Simulation summary

Q: What does RPBE//rev-vdW-DF2 give for decomposition of AlH(CH$_3$)$_2$* to AlH(CH$_3$)* + CH$_3$* on θ-phase CuAl$_2$(001) with Al termination and a dmap precoverage of 2.2/nm² (1.83 nm² cell, dmap: 1-dimethylamino-2-propoxide) (remark: the layer rearranges into a higher form than its reference, and a lower one may exist; the surface itself rearranges)?
A: The transition-state energy relative to the adsorbed reactant is 1.43 eV.

Q: What does GGA-PBEsol give for substitutional Ga on the Nb site at the 1/2⟨111⟩ 71° mixed dislocation in Nb [Im-3m] (dislocation with b = 1/2⟨111⟩ lying along ⟨111⟩ in the (110) slip plane, defect–image distance 8.5 Å along the line)?
A: The bulk value of the shortest Ga bond length is 2.82 Å and the net charge on the gallium atom from Löwdin population analysis, in the bulk is -0.81 e.

Q: What does DD-PBE0 + transition-state theory with r²SCAN prefactors give for a-Ga-Zn-O (Ga:Zn = 1:5) containing an H_i defect (mean value over the sites) (remark: a learned potential made the glass; not checked against measurements; a larger cell would probably lower r2SCAN's barrier at most sites)?
A: The log10 of the rate in Hz at 100 °C for the lowest-barrier hop that takes H off a metal and into a hydroxyl, charge -1 is -0.6.

Task: estimate the PBEsol on HSE06 geometries result for a Ga dangling bond (backed by three N) with Si in place of the Ga (charge +1; spin moment 1 μB; 1.0 Å into the GaN from the interface at the Ga face (0001) of GaN; nearest its centre are Si at 0.0 Å, N at 1.8 Å and N at 1.8 Å) in a stack of (0001) GaN capped with Al$_2$SiO$_5$ (remark: atoms' shifts narrowly missed their lab check; one small model of the interface).
Answer: initial-state Ga 2p BE shift due to the defect for the atom with the higher of 2 distinct values 3.2 Å from its center 0.61 eV, initial-state N 1s XPS shift produced by the defect at a single atomic site 3.2 Å from its center 0.42 eV, initial-state O 1s XPS shift produced by the defect at a single atomic site 3.2 Å from its center 0.55 eV, initial-state O 1s XPS shift produced by the defect at a single atomic site 3.6 Å from its center 0.38 eV and initial-state N 1s XPS shift produced by the defect at a single atomic site 3.7 Å from its center 0.40 eV

Q: What does TASK on r²SCAN geometries give for ZnO in the P63mc structure containing 8.8×10²⁰ cerium impurities per cubic centimeter on 2.08% of the zinc lattice positions (neutral-dopant supercell, cell held at the pristine r2SCAN lattice, mirror-only site symmetry, spin-orbit coupling omitted) (remark: the same calculation in HSE06 missed its lab check; another form is close in energy, and other methods may prefer it; the relaxation didn't fully converge)?
A: The calculated shift in band-gap energy when the undoped host is given as many electrons, balanced by a uniform positive background charge is -0.045 eV, the increase in the absorption threshold energy on adding the same number of electrons to the undoped host in jellium is 1.059 eV, the electron optical mass in the jellium-doped pure host at equal carrier density is 0.431 m₀ and the unscreened plasma energy ħω_p of the undoped host at the same electron density in jellium is 1.68 eV.

Task: estimate the PBEsol + transition-state theory with r²SCAN vibrations result for a single Si adatom on the mixed Si–W-terminated C11b WSi$_2$(110) surface (bulk-terminated surface) (remark: the same calculation in r2SCAN missed its lab check on pure metals' adatoms; this ideal face wouldn't be stable in equilibrium).
Answer: log10 of the defect diffusion coefficient along [-110] in cm²/s at 300 °C -7.6

Q: What does rev-vdW-DF2 give for Hf in place of one Al atom 2.1 Å below the Al/Ru-terminated RuAl(110) surface?
A: The Hf z-coordinate relative to the top atoms of the clean slab (positive towards vacuum) is -2.05 Å, the off-site displacement of Hf is 0.07 Å, the distance between Hf and the closest Ru atom is 2.65 Å, the distance between Hf and the closest Al atom is 2.98 Å, the Bader charge on Hf is 1.42 e and the largest atomic displacement in the host lattice is 0.15 Å.

Q: What does GGA-PBEsol give for ordered Zn-for-Mo substitution (1 per 16 Mo sites) in Mo [Im-3m] (charge-neutral Mo$_{15}$Zn cell with Pm-3m symmetry, uniaxial tensile loading along [100], all other stress components relaxed to zero) (remark: not checked against measurements; earlier instabilities weren't tested)?
A: The ideal strength in tension (first peak of the true stress vs. strain curve) is 24.3 GPa, the engineering strain corresponding to the ideal tensile strength is 12.5 % and the change in ideal tensile strength relative to the pure host is -19.2 %.

Q: What does rev-vdW-DF2//r²SCAN+rVV10 give for the etch step (*O)SiF3 + HCl(g) → *OH + SiClF3(g) (HCl breaking the last Si-O back bond; once the site has reacted with 2 HF) on NH$_2$-terminated α-cristobalite SiO$_2$(101) at 4.9 NH$_2$ nm⁻² (in-plane cell area of 1.63 nm²) (remark: not checked against measurements; a better way to the gas may need less; the surface is metastable, as it has a lower form)?
A: The energy required to desorb the volatile reaction product is 0.40 eV.

Task: estimate the PBEsol on HSE06 geometries result for vanadium (V, which isn't a vacancy) on Ti's site in rutile TiO2 [P42/mnm] (charge -1, spin 1, about D2h symmetry).
Answer: total oxygen spin population 0.06 electrons, total titanium spin population 0.38 electrons and total vanadium spin population 1.56 electrons

Task: estimate the PBEsol on HSE06 geometries result for a Ga-on-Mg substitution adjacent to an interstitial H atom ($\mathrm{Ga_{Mg}}$–$\mathrm{H_{i}}$) in MgO (-1 charge state, S = 1/2, near-C3v symmetry) (remark: this charge is never the stable one).
Answer: total gallium spin population 0.34 electrons, total hydrogen spin population 0.11 electrons, total magnesium spin population 0.11 electrons and total oxygen spin population 0.44 electrons

Q: What does ωB97X-D3(BJ) give for the homogeneous gas-phase protolytic reaction between SiH$_2$ClCH$_3$ and H$_2$ producing SiH$_3$Cl and CH$_4$?
A: The distance between the newly bonded Si and H atoms in the first product is 1.48 Å, the first-product Mayer bond order for the newly created Si–H bond is 0.95, the first product's Hirshfeld charge on silicon is 0.34 e, the new H–C bond length in the second product is 1.10 Å and the Mayer bond order between the newly bonded H and C atoms in the second product is 1.00.